crystal; symmetry; functional; result
Ba2SrBi6Ta6O27; Immm; DFT-r2SCAN; "mean Bader basin volume (Ba) 19.9 Å³; mean Bader basin volume (Sr) 15.2 Å³; mean Bader basin volume (Bi) 19.0 Å³; mean Bader basin volume (Ta) 9.0 Å³; mean Bader basin volume (O) 13.0 Å³"
hexagonal Sc2O2Se; No. 194; DFT-HSE06; "calculated least direct gap 2.81 eV; calculated band gap with spin-orbit coupling 2.03 eV; calculated least direct gap with spin-orbit coupling 2.66 eV"
tetragonal TiAg3Zn4; No. 123; DFT-r2SCAN; "elastic constant (C11) 168 GPa; elastic constant (C12) 66.5 GPa; elastic constant (C13) 96.2 GPa; elastic constant (C33) 129 GPa; elastic constant (C44) 67.1 GPa; elastic constant (C66) 28.0 GPa"
triclinic Cd2FeGeO4; No. 1; r²SCAN+U; "shear modulus 33.2 GPa; Young's modulus 88.3 GPa; Poisson ratio 0.33; density 6.31 g/cm³; hydrostatic bulk modulus 84.2 GPa; universal anisotropy index 0.79"
triclinic C15H11MnN12; No. 2; r²SCAN+rVV10; "energy above hull 303 meV/atom; cohesive energy 5.08 eV/atom; density 1.68 g/cm³"
rhombohedral Rb4YbI6; No. 167; r²SCAN+rVV10; "mean Bader charge (Rb) 0.83 e; mean Bader charge (Yb) 1.47 e; mean Bader charge (I) -0.80 e"
tetragonal RaMn2As2; No. 139; r²SCAN+rVV10; "hole mass (in the ab plane) 1.6 m_e; hole mass (along c) 0.51 m_e"
trigonal Mo3Te2Se4; No. 156; r²SCAN+rVV10; distance to the next valence band 0.66 eV